Calculated properties

Crystal	Space group	System	Method	Result
WMoS4	-	sheet, +2% biaxial strain in its plane	GFN1-xTB (tight binding)	energy relative to the unstrained structure 8.973 meV/atom; average in-plane stress (tensile positive) 2.279 N/m
ordered Zr₀.₅Ti₀.₅O₂	Cm	+1.6% [010] uniaxial strain, lateral dimensions fixed	DFT (LDA)	energy relative to the unstrained structure 2.655 meV/atom; uniaxial stress σ (positive in tension) 3.989 GPa
FeNi₂	I4/mmm	(001) in-plane biaxial strain of +0.8%	SevenNet-0 (machine-learned potential)	energy relative to the unstrained structure 0.482 meV/atom; average in-plane stress (tensile positive) 0.872 GPa
ordered In₀.₅Ga₀.₅AlO₃	R3	biaxially strained by -3.6% in the (101̄0) plane, cell otherwise fixed	DFT (LDA)	energy relative to the unstrained structure 42.16 meV/atom; average in-plane stress (tensile positive) -21.16 GPa
ordered Mg₀.₅Zn₀.₅S₀.₅Se₀.₅	P3m1	ε_[0001] = +1.6%, uniaxial	PET-OMAD-S (machine-learned potential)	energy relative to the unstrained structure 1.438 meV/atom; uniaxial stress σ (positive in tension) 1.319 GPa
TaSbO₅	Pm	ε_[010] = +2.4%, uniaxial	DFT (PBE)	energy relative to the unstrained structure 13.37 meV/atom; uniaxial stress σ (positive in tension) 13.06 GPa
ordered Si₀.₅Ge₀.₂₅Sn₀.₂₅	R3m	ε_[112̄0] = -1%, uniaxial	GFN1-xTB (tight binding)	energy relative to the unstrained structure 0.739 meV/atom; uniaxial stress σ (positive in tension) -0.905 GPa
ordered Sn₀.₃Ge₀.₄Si₀.₃	R3m	[11̄00]–[0001] shear strain: +3.6%	DFT (PBEsol)	energy relative to the unstrained structure 3.524 meV/atom; shear stress σ_s 1.236 GPa
CsPbBrCl₂ perovskite	P4/mmm	biaxially strained by -3% in the (100) plane, cell otherwise fixed	MACE-MPA-0 (machine-learned potential)	energy relative to the unstrained structure 12.95 meV/atom; average in-plane stress (tensile positive) -1.868 GPa
ordered MgSn₀.₅Si₀.₅O₃	R3	(0001) in-plane biaxial strain of -1.5%	DFT (PBE)	energy relative to the unstrained structure 6.647 meV/atom; average in-plane stress (tensile positive) -6.678 GPa
ordered In₀.₅Ga₀.₅P₀.₅Sb₀.₅	Pmm2	(010) in-plane biaxial strain of -1.6%	PET-MAD-S 1.6 (machine-learned potential)	energy relative to the unstrained structure 4.900 meV/atom; average in-plane stress (tensile positive) -1.845 GPa
NbPtS₄	-	ultrathin sheet, +2.4% equibiaxial in-plane strain	vdW-DF-C09	energy relative to the unstrained structure 8.738 meV/atom; average in-plane stress (tensile positive) 1.752 N/m
HfSi₂O₆	C222	[100]–[010] shear strain: +1.8%	DFT (PBE)	energy relative to the unstrained structure 0.466 meV/atom; shear stress σ_s 0.487 GPa
CsAgO	I4/mmm	(001) in-plane biaxial strain of -2%	DFT (PBE)	energy relative to the unstrained structure 3.114 meV/atom; average in-plane stress (tensile positive) -0.917 GPa
ZrSnS2Se2	-	sheet, +2% uniaxial strain along a shortest lattice vector	DFT (PBE)	energy relative to the unstrained structure 2.996 meV/atom; uniaxial stress as force per unit width (positive for tension) 1.095 N/m
ordered ZnIn₀.₅Al₁.₅O₄	Cm	(100) in-plane biaxial strain of -1.5%	DFT (PBE)	energy relative to the unstrained structure 5.460 meV/atom; average in-plane stress (tensile positive) -5.323 GPa